With r2SCAN+rVV10, we obtain for the reaction Si-O + H2 → Si-H + H-O of one molecule with one Si-O bond in amorphous SiO2 with one OH group to six Si (modelled as Si36O75H6) (at one 1.61 Å bond picked as typical, with the attacked Si bonded to 4 O, and the leaving O to 2 Si at an angle of 157° to the bond, before the molecule comes) (remark: the glass is a bond-switching model) a Bader atomic charge Q of the attacked silicon centre of 3.28 e and a Bader charge q(O) of the leaving atom of -1.63 e.
With r2SCAN meta-GGA, we obtain for hydrogen at an interstitial site complexed with a hafnium vacancy defect in baddeleyite-type HfO2 (charge -3, C1 symmetry, local vibrational mode: the highest of 2, mainly a stretch of O-H) a proportion of the vibrational mode's kinetic energy localised on the hydrogen of the defect of 0.94 and a mode kinetic energy fraction on O at 0.99 Å from the defect's H of 0.06.
Calculations on Sc-doped SrTiO3 perovskite with 1 Sc on Ti sites and 1 interstitial hydrogen per 8 f.u. (lowest-energy config. found, stress = 0, SG P1, pseudocubic a ≤ b ≤ c) with r2SCAN+rVV10 (remark: not checked against measurements; the cell is polar, so this may be a frozen ferroelectric's response; omits the quantum motion that keeps real SrTiO3 non-polar; includes local shifts around the defects) yield a point-charge polarization with formal ionic charges of 11.4 μC/cm2.
Calculations on a C atom (bonded to O and 2 C, and to Si of the surface) of intact adsorbed acetone on clean Si(100)-p(2×2) surface with asymmetric dimers (coverage 0.85 × 10¹⁴ cm⁻²) with r2SCAN ΔSCF on r2SCAN+rVV10 geometries (remark: not checked against measurements) yield a core-level C 1s binding-energy shift (relative to C bonded to O and 2 C in gaseous acetone) of -3.24 eV, an initial-state part of the C 1s shift (relative to C bonded to O and 2 C in gaseous acetone) of -0.05 eV and a final-state (screening) part of the C 1s shift (relative to C bonded to O and 2 C in gaseous acetone) of -3.19 eV.
Calculations on the reaction ZrHCl(g) + e⁻ → ZrCl⁺(g) + H(g) + 2e⁻ with CCSD(T)//ωB97X-D3(BJ) (remark: not checked against measurements) yield an Eth (thermochemical, 0 K) of 9.65 eV.
With ωB97X-D3(BJ), we obtain for gaseous W(OSiF(OSiH3)2)F5 a permanent dipole moment of 2.22 D.
With DFT (PBEsol), we obtain for AlN, layered hexagonal, buckling suppressed by constraint, Gd dopant on 33.3% of cation sites (fully relaxed, single Al32Gd16N48 SQS) (remark: not checked against measurements) an a of 3.540 Å and a unit-cell edge c of 4.606 Å.
Calculations on Ta(CH3O)3(NH3)* → Ta(CH3O)3* + NH3* on the N-terminated ε-TaN(10-11) surface with rev-vdW-DF2 (remark: this method missed its lab check) yield an activation barrier relative to the adsorbed reactant of 0.94 eV.
With DD-PBE0 on r2SCAN+rVV10 geometries, we obtain for TiO2 in the rutile structure with Si occupying 1 of the Ti sites in 8 formula units ((001) epilayer with +2% biaxial strain, sp. gr. C2) (remark: not checked against measurements) a computed VBM–CBM gap of 3.3 eV.
Calculations on the dissociation step N2(a) → 2 N(a) over Ru(0001) with an adlayer of 5.9 NH per nm² (1.02 nm² surface supercell) with optB88-vdW//rev-vdW-DF2 (remark: not checked against measurements) yield an energy change of the surface reaction, each species adsorbed on its own of -0.56 eV.
With scalar-relativistic MP2, we obtain for the Cs–Hg pair (neutral atoms, isolated) (CM-frame energies, classical scattering off the repulsive wall of the lowest electronic state found) (remark: not checked against measurements) a momentum-transport cross section for collisions at 100 eV of 6.16 Å², a momentum-transport cross section for collisions at 300 eV of 4.01 Å², a momentum-transport cross section for collisions at 1000 eV of 2.35 Å² and a momentum-transport cross section for collisions at 3000 eV of 1.31 Å².
Calculations on Si2H6 on a C54 TiSi2(131) surface terminated by both Si and Ti atoms (indexed with a < b < c) with detailed balance with unit sticking on rev-vdW-DF2 (remark: this method missed its lab check on binding energies) yield a log10 of the rate constant for desorption in s⁻¹ at 200 °C of -1.3, a log10 of the rate constant for desorption in s⁻¹ at 300 °C of 1.8 and a log10 of the rate constant for desorption in s⁻¹ at 400 °C of 4.0.
Calculations on a surface Ir atom (bonded to 9 Ir, and to Ru of the adsorbate; level with the adsorbate-free surface's top heavy atom; one of 2 alike) beside reacted RuCp2 (split into C10H8Ru (on Ir) and 2 × H (on Ir)) on bare Ir(111) (coverage 0.98 per nm²) with r2SCAN+rVV10 (remark: other products may be lower) yield a minimum Ir–Ir bond length of 2.68 Å, a longest Ir–Ir bond length of 2.73 Å and a bond length between surface Ir and adsorbate Ru of 3.14 Å.
With r2SCAN on r2SCAN+rVV10 geometries, we obtain for an I atom (bonded to 3 Cu of the surface) of reacted SiH2I2 (split into H2ISi (on Cu) and I (on Cu)) on pristine copper (111) substrate (coverage 1.14 × 10¹⁴ cm⁻²) (remark: other products may be lower) a ground-state Bader charge of I of -0.32 e, a Bader charge of I with the core hole (hole charge included) of 0.04 e and a gain in QTAIM electron population of the adsorbate due to the core hole (exaggerates the charge transfer) of 0.72.
Calculations on the reaction NbCp(CO)4(g) + 2 SiH3CH3(g) → NbSi2(s) + 5/3 CH3CCH(g) + 4 CO(g) + 7/6 H2(g) + 2 CH4(g) with RPBE//rev-vdW-DF2 (remark: this method missed its lab check, putting depositions too far uphill) yield an E_elec(products) − E_elec(reactants) of 2.99 eV, a ΔrG at 200 °C, pi = 1 bar for every gas of -1.00 eV, a ΔrG at 300 °C, pi = 1 bar for every gas of -1.79 eV and a ΔrG at 400 °C, pi = 1 bar for every gas of -2.58 eV.
Calculations on the gas-phase reaction SnCl3(NHMe) → SnHCl3 + HN=CH2 with CCSD(T)//PBE0-D3(BJ) (remark: not checked against measurements) yield a HTS − H_reactants at 298 K, single step of 258.8 kJ mol⁻¹.
Calculations on interstitial S inside the layer of free-standing Janus 2H-MoSSe monolayer with HSE06 hybrid DFT (remark: the same atoms are lower as another defect; not checked against measurements) yield an E_f^0 referenced to α-sulfur of 5.18 eV.
Calculations on rs-GaN with 16.7 cation% Sc (fully relaxed, single Ga40Sc8N48 SQS) with r2SCAN+rVV10 (remark: this method missed its lab check) yield an E − Ewz of 583.1 meV per formula unit.
With r2SCAN meta-GGA, we obtain for a Zn atom (bonded to 4 O at 1.89 to 2.12 Å) in amorphous In-Ga-Zn oxide (In:Ga:Zn = 2:2:1) (defect-free, quenched sample 2) (remark: such values missed their lab check; a learned potential made the glass; the sign means little, as η is near 1) a ⁶⁷Zn C_Q of -19.5 MHz and a quadrupolar asymmetry of 0.94.
With rev-vdW-DF2//r2SCAN+rVV10, we obtain for tricarbonyl(trimethylenemethane)ruthenium adsorbed on a full inhibitor layer of (3-aminopropyl)triethoxysilane (bound by APTES + H* → SiC7H18NO2* + C2H6O; 1.4 per nm²), less one molecule per cell, on amorphous SiO2 with 4.1×10¹⁴ OH/cm² (1.45 nm² surface unit cell) (remark: not checked against measurements; one patch of a glass that a learned potential made; the slab has a lower form) an adsorption energy for molecular (undissociated) adsorption, negative if favorable of -0.71 eV.
With rev-vdW-DF2, we obtain for AlH3(N(CH3)3) adsorbed on Al-terminated θ-CuAl2(001) precovered with 1.1 dmap per nm² (1.83 nm² cell, dmap: 1-dimethylamino-2-propoxide) (remark: this method missed its lab check on clean surfaces; the surface itself rearranges) a chemisorption or physisorption energy (negative if bound) of -1.61 eV.
With PBE0-D3(BJ)/SMD//B3LYP-D4, we obtain for the aqueous cleavage of the Si-H bond of Si(SiH3)F2-H (a cluster model of silicon) by F⁻ (3 further explicit waters, etchant at 1 mol/L, associative path) (remark: this method missed its lab check; the change with temperature is unreliable) a log10 of the per-bond transition state theory rate in s⁻¹ at 80 °C in 1 M etchant of -1.0.
Calculations on wurtzite ZnO ((0001) film at +1% biaxial strain) with r2SCAN+rVV10 (remark: this method missed its lab check) yield an ε∞ perpendicular to c of 4.41 and an ε∞ (E ∥ c) of 4.42.
Calculations on calcium- and silicon-codoped wurtzite AlN, with 16.7% and 16.7% of cation sites occupied, respectively ((0001) film, equibiaxial strain +1%, one SQS realization, cell contents Al32Ca8Si8N48) with DFT-LDA (remark: the same calculation in r2SCAN+rVV10 missed its lab check) yield a piezoelectric coupling coefficient kt^2 of 7.9 %.